Formula; Space group; Theory; Result
epsilon-Cu3Sn; Cmcm; DFT (r2SCAN); "Cu 3d contribution to N(EF) in states per eV per Cu atom 0.087; Sn 5s contribution to N(EF) in states per eV per Sn atom 0.063; Sn 5p contribution to N(EF) in states per eV per Sn atom 0.43"
TiCrGe; P-62m; DFT (r2SCAN); "occupation n_3d per Ti atom 2.9; barycentre of the filled part of the Ti 3d band referenced to the Fermi energy -1.65 eV; occupation n_3d per Cr atom 5.1; barycentre of the filled part of the Cr 3d band referenced to the Fermi energy -1.93 eV; occupation n_4s per Ge atom 1.3; barycentre of the filled part of the Ge 4s band referenced to the Fermi energy -9.42 eV"
MgMn3C; P4mm; DFT (r2SCAN); "average Bader charge of Mg 1.50 e; average Bader charge of Mn 0.11 e; average Bader charge of C -1.83 e"
C36H16N4O2; P-1; r2SCAN+rVV10; formation energy from the elements -0.03 eV per atom
Co2Ge3O8; C2/m; r2SCAN+U; "C44 91.5 GPa; C55 50.3 GPa; C66 30.4 GPa; C15 32.4 GPa; C25 -10.6 GPa; C35 -48.0 GPa"
Cu2Mn(PO4)2; P1; r2SCAN+U; magnetization M 0.00 μB/atom
RaSc2Si3O10; P21/m; DFT (r2SCAN); volume 12.6 Å³ per atom
TiAu4Al; C2/m; DFT (r2SCAN); "450 nm reflectance 50 %; 550 nm reflectance 52 %; 633 nm reflectance 56 %; 650 nm reflectance 56 %"